Compound & Case & Theory & Remark & d_avg of the bonds involved in the stretching mode [Å] \\
\hline
α-cristobalite SiO2(101) slab bearing 4.9 single silanols (≡Si-OH) per square nanometer of surface & band of the antisymmetric In-C stretch of CH3 bonded to In (mixed with the bend of OH bonded to In and Si; one mode per cell) at the reacting site after the step O-SiMe3* + InMe3 → O-InMe2* + SiMe4 (earlier: SiMe3(NMe2) binds at O-H and loses NMe2 as HNMe2), 1.6 nm² cell & PBEsol & another conformer than in r2SCAN+rVV10; the product may have lower forms & 2.129 \\